The reaction Si-O + H2S → Si-SH + H-O of one molecule with one Si-O bond in amorphous Si36F8O68 representing fluorosilicate glass (SiOF) with 7 at.% F (at one 1.59 Å bond picked as typical, with the attacked Si bonded to 1 F and 3 O, and the leaving O to 2 Si at an angle of 153° to the bond) was studied in transition-state theory on r2SCAN+rVV10 (remark: not checked against measurements; the glass is a bond-switching model; rough, as the saddle's unstable mode wasn't resolved; the attacked bond doesn't fully break; no tunnelling or back reaction), where its log10 of the frequency factor in s⁻¹ at 900 °C, zero-point term included equals 11.5.

The reaction S-S + CH3OH → S-OCH3 + H-S of one molecule with one S-S bond in GeS2 (amorphous) (scissile homonuclear S–S bond of 2.06 Å, picked for low TS energy, attacked S bound to 1 S and 1 Ge, leaving S bound to 1 S and 1 Ge at an angle of 93° to the bond) was studied in transition-state theory on r2SCAN+rVV10 (remark: not checked against measurements; a learned potential made the glass; other bonds change too; the highest of 2 saddles; a higher saddle may lie on the way; no tunnelling or back reaction), where its log10 of the frequency factor in s⁻¹ at 900 °C, zero-point term included equals 12.7.

The reaction As-Se + H2 → As-H + H-Se of one molecule with one As-Se bond in As2Se3 (amorphous) (at one 2.46 Å bond picked as typical, with the attacked As bonded to 3 Se, and the leaving Se to 1 Se and 1 As at an angle of 108° to the bond) was studied in transition-state theory on r2SCAN+rVV10 (remark: not checked against measurements; a learned potential made the glass; other bonds change too; no tunnelling or back reaction), where its log10 of the frequency factor in s⁻¹ at 25 °C, zero-point term included equals 13.1, its log10 of the rate constant in s⁻¹ from the pre-reaction complex at 400 °C equals 2.9, its reaction rate per bond at 400 °C in equilibrium with a gas reservoir at 1 bar (log10 of the value in s⁻¹) equals -7.2, its log10 of the frequency factor in s⁻¹ at 400 °C, zero-point term included equals 12.7, its log10 of the rate constant in s⁻¹ from the pre-reaction complex at 900 °C equals 6.9 and its reaction rate per bond at 900 °C in equilibrium with a gas reservoir at 1 bar (log10 of the value in s⁻¹) equals -1.1.

Within transition-state theory on r2SCAN+rVV10, the reaction Ge-Se + H2O → Ge-OH + H-Se of one molecule with one Ge-Se bond in amorphous GeSe2 (at one 2.41 Å bond picked for a low transition state, with the attacked Ge bonded to 4 Se, and the leaving Se to 2 Ge at an angle of 108° to the bond) (remark: not checked against measurements; a learned potential made the glass; the highest of 2 saddles; no tunnelling or back reaction) is found to have a log10 of the frequency factor in s⁻¹ at 900 °C, zero-point term included of 11.5.

The reaction Si-O + H2S → Si-SH + H-O of one molecule with one Si-O bond in amorphous SiOCN with 11% H (modelled as Si40O40N18C10H14) (at one 1.66 Å bond picked as typical, with the attacked Si bonded to 2 O, 1 N and 1 C, and the leaving O to 2 Si at an angle of 120° to the bond) was studied in transition-state theory on r2SCAN+rVV10 (remark: not checked against measurements; the glass is a bond-switching model; rough, as the saddle's unstable mode wasn't resolved; the attacked bond doesn't fully break; no tunnelling or back reaction), where its log10 of the frequency factor in s⁻¹ at 900 °C, zero-point term included equals 12.3.

The reaction Zn-O + H2O → Zn-OH + H-O of one molecule with one Zn-O bond in amorphous ZnSnO3 (at one 2.01 Å bond picked for a low transition state, with the attacked Zn bonded to 4 O, and the leaving O to 2 Sn and 1 Zn at angles of 98° and 132° to the bond) was studied in transition-state theory on r2SCAN+rVV10 (remark: not checked against measurements; a learned potential made the glass; other bonds change too; no tunnelling or back reaction), where its log10 of the frequency factor in s⁻¹ at 25 °C, zero-point term included equals 12.8, its log10 of the frequency factor in s⁻¹ at 400 °C, zero-point term included equals 13.3 and its log10 of the frequency factor in s⁻¹ at 900 °C, zero-point term included equals 13.5.

The reaction In-O + NH3 → In-NH2 + H-O of one molecule with one In-O bond in InGaZnO4 (amorphous) (at one 2.27 Å bond picked for a low product, with the attacked In bonded to 5 O, and the leaving O to 1 Ga, 2 Zn and 1 In at angles of 90°, 95° and 118° to the bond) was studied in transition-state theory on r2SCAN+rVV10 (remark: not checked against measurements; a learned potential made the glass; other bonds change too; includes the molecule's move from another atom, where it may react more easily; the attacked bond doesn't fully break; no tunnelling or back reaction), where its log10 of the frequency factor in s⁻¹ at 25 °C, zero-point term included equals 14.6, its log10 of the frequency factor in s⁻¹ at 400 °C, zero-point term included equals 13.6 and its log10 of the frequency factor in s⁻¹ at 900 °C, zero-point term included equals 13.3.